DFT results

Calculations on the (10-1) surface of angelellite (Fe4O11As2) with r2SCAN+U yield a surface energy γ of 0.81 J/m^2.

Calculations on the (130) surface of rubidium copper bromide (RbCuBr2) [Cmcm] with r2SCAN+rVV10 yield a surface energy γ of 0.20 J/m^2.

Calculations on the (101) surface of palladium sulfide (Pd3S) [Cmcm] with r2SCAN+rVV10 yield a surface energy γ of 1.40 J/m^2.

Calculations on the (1-11) surface of copper zinc germanide (Cu6Zn2Ge) [P-1] with r²SCAN yield a surface energy γ of 1.08 J/m^2.

With r2SCAN+rVV10, we obtain for the (10-1) surface of ZnHPO4·H2O [P1] a surface energy γ of 0.72 J/m^2.

Calculations on the (001) surface of CaSc4Au5 [P4/mmm] with r²SCAN yield a surface energy γ of 1.07 J/m^2.

With r2SCAN+U, we obtain for the (021) surface of TlBa2FeO5 [Cmc21] (remark: may be polar) a surface energy γ of 0.86 J/m^2.

With r²SCAN, we obtain for the (01-11) surface of Ti2Mn4Al3 intermetallic [P-3m1] a surface energy γ of 1.84 J/m^2.

With r²SCAN, we obtain for the (221) surface of W2OsB2 [Pnnm] a surface energy γ of 2.54 J/m^2.

Calculations on the (310) surface of InMo4O6 [P4/mbm] with r²SCAN yield a surface energy γ of 1.42 J/m^2.

Calculations on the (10-10) surface of zirconium cobalt phosphide (Zr2Co12P7) [P-6] with r²SCAN yield a surface energy γ of 2.04 J/m^2.

With r²SCAN, we obtain for the (103) surface of Sc3CO2 [Immm] a surface energy γ of 1.34 J/m^2.

Calculations on the (102) surface of SnBe2SiAs4 [I-4] with r²SCAN yield a surface energy γ of 0.92 J/m^2.

Calculations on the (0001) surface of V2PtC [P63/mmc] with r²SCAN yield a surface energy γ of 2.31 J/m^2.

Calculations on the (100) surface of lead palladium oxide (PbPd2O4) [I4_1/a] with r²SCAN yield a surface energy γ of 1.28 J/m^2.

Calculations on the (010) surface of BrF5 [Cmc2_1] with r2SCAN+rVV10 yield a surface energy γ of 0.13 J/m^2.

Calculations on the (10-1) surface of NdNa2P5O15 [Cc] with r²SCAN (remark: perhaps lowered by a distortion) yield a surface energy γ of 0.95 J/m^2.

Calculations on the (01-11) surface of indium selenide (In2Se) [P-3m1] with r2SCAN+rVV10 yield a surface energy γ of 0.39 J/m^2.

With r²SCAN, we obtain for the (102) surface of Tb2Al intermetallic [Pnma] a surface energy γ of 1.27 J/m^2.

With r²SCAN, we obtain for the (111) surface of Y11Ag4In9 intermetallic [Cmmm] a surface energy γ of 1.17 J/m^2.

With r²SCAN, we obtain for the (214) surface of V4O7 [P-1] a surface energy γ of 1.18 J/m^2.

With r²SCAN, we obtain for the (02-21) surface of BaSi4O9 [P321] (remark: perhaps lowered by a distortion) a surface energy γ of 1.38 J/m^2.

Calculations on the (104) surface of Sc4FeAl3 intermetallic [P4/mmm] with r²SCAN yield a surface energy γ of 1.43 J/m^2.

With r²SCAN, we obtain for the (210) surface of hafnium telluride (Hf5Te4) [I4/m] a surface energy γ of 0.69 J/m^2.